{"compound": "C14H20Se4", "space_group": "#14", "method": "r2SCAN+rVV10", "hull distance [meV/atom]": 239, "E_coh [eV per atom]": 4.28, "ρ [g/cc]": 2.13}
{"compound": "FeNiPt2", "space_group": "#47", "method": "r²SCAN", "modulus of the Fe atomic spin moment with SO coupling [μ_B]": 3.37, "modulus of the Ni atomic spin moment with SO coupling [μ_B]": 0.91, "modulus of the Pt atomic spin moment with SO coupling [μ_B]": 0.39, "total m_s (with SOC) [μB per formula unit]": 4.86}